Computed values

- gas-phase reaction TiH(OEt)3 → Ti(OEt)2 + EtOH: r2SCAN-D4//PBE0-D3(BJ) (remark: not checked against measurements; the saddle lies below the separated products; the program warned about an electronic state; the products need a change of spin) HTS − H_reactants at 298 K, single step 246.2 kJ mol⁻¹
- polar orthorhombic (Pca21) ZrO2 with Y on 12.5% of the cation sites, Si on 6.25% of the cation sites and compensating vacancies on 3.12% of the O sites, stress-free, one quasi-random Zr26Y4Si2O62 cell, lowest unconstrained path found for polarization reversal in 32 formula units: DFT (LDA) (remark: not checked against measurements) activation barrier for ferroelectric switching 69.5 meV per formula unit
- Hf0.5Zr0.5O2 in the orthorhombic Pbcn structure with 12.5% Al and 12.5% Ta substitution on the cation sublattice, 0 GPa, Hf12Zr12Al4Ta4O64 quasirandom supercell, single configuration: r2SCAN+rVV10 CN_eff(Ta) 5.7, average length of bonds to Ta 1.983 Å, CN_eff(O) 2.8, average length of bonds to O 2.046 Å
- amorphous InGaZnO4 of low density (5.53 g/cm³), O atom (bonded to 4 In; 3.87 Å from the defect) at an O vacancy (charge 0; the missing O was bonded to 1 In, 2 Ga and 1 Zn; nearest metals Zn at 1.5 Å, Ga at 1.7 Å, Ga at 2.3 Å, In at 2.4 Å and Ga at 3.7 Å): LAK on r2SCAN geometries (remark: such values missed their lab check; a learned potential made the glass) ¹⁷O C_Q -2.67 MHz
- HF precursor or reactant on an unpassivated monoclinic ZrO2(-111) surface, coverage 0.75 per nm², reacted: split into F (on Zr) and H (on O), 1 F-H bond opened: r2SCAN+rVV10 (remark: not checked against measurements; other products may be lower) adsorption energy of the reacted state relative to the gas-phase molecule (negative if exothermic) -2.10 eV
- amorphous gallium-zinc oxide (1:1 Ga:Zn), O atom (bonded to 2 Ga and 1 Zn at 1.81 to 1.99 Å), undefected host, quenched structure no. 2: r2SCAN with semicore states (remark: such values missed their lab check; a learned potential made the glass) ¹⁷O C_Q 6.09 MHz
- AlH(CH3)I* → AlH(CH3)* + I* step on the Al-terminated γ-TiAl(110) slab: harmonic transition-state theory on optB88-vdW//rev-vdW-DF2 (remark: the same calculation in rev-vdW-DF2 missed its lab check on barriers) log₁₀ of the forward rate constant kf (s⁻¹) at 200 °C 11.8, log₁₀ of the forward rate constant kf (s⁻¹) at 300 °C 11.9, log₁₀ of the forward rate constant kf (s⁻¹) at 400 °C 11.9, log10(k_rev/s⁻¹) at 300 °C, per site at unit coverages 12.0, log10 of the reactive sticking coefficient at 300 °C 0.0
- gas-phase dissociative ionization e⁻ + TeCl(NEtMe) → Te(NEtMe)⁺ + Cl + 2 e⁻: PBE0-D3(BJ)//ωB97X-D3(BJ) (remark: not checked against measurements; a ground state's spin is unsure) thermodynamic threshold energy at 0 K 10.11 eV